First-principles data

According to WC, LaScCu2 in P4/mmm has an in-plane ρ_0 × λ (⊥ c) of 8.870 10⁻¹⁶ Ω m² and a ρ_0λ along c of 12.69 10⁻¹⁶ Ω m².

According to r2SCAN+rVV10, CdHgSTe in #25 ((001) biaxial strain, ε = +0.8%) has a V/N of 30 Å³/atom.

At the HSE06 hybrid DFT level, W2CoNi in #25 (fixed W2RuNi cell) (remark: without LO-TO splitting) shows a highest phonon wavenumber at q = 0 (without LO–TO splitting) of 233 cm^-1.

At the HSE06 hybrid DFT level, GdScO2 in #166 (at p = 12 GPa) shows a magnetization M of 1.8 Bohr magnetons per atom.

At the optB88-vdW level, BaInSi2Ge in Imm2 shows a density of states within about 0.2 eV of the Fermi energy of 0.352 states/eV per atom.

At the HSE06 hybrid DFT level, Ga2O3 in Pbcn (+1% biaxial strain in the (010) plane, other dimensions held) shows a computed direct band gap of 4.298 eV, a total energy per atom referenced to zero strain of 3.078 meV per atom and an average in-plane stress (tensile positive) of 5.130 GPa. As measured, unstrained Ga2O3 (β, C2/m) has a smallest direct gap of 4.9 eV (ARPES).

At the DFT (PBEsol) level, Cd2SiGePAs3 in #1 shows a polycrystalline shear wave velocity of 2.513 km s⁻¹ and a θ_D from the mean sound velocity of 291.3 K.

According to PET-OMat-S (machine-learned potential), niobium digermanide in #70 has a Voigt–Reuss–Hill shear modulus of 91.38 GPa, a VRH Young's modulus of 225.6 GPa, a Voigt-Reuss-Hill Poisson ratio ν_VRH of 0.235, a longitudinal sound velocity v_l (polycrystalline) of 5.753 km s⁻¹, a polycrystalline shear wave velocity of 3.388 km s⁻¹ and a θ_D from the mean sound velocity of 438.6 K.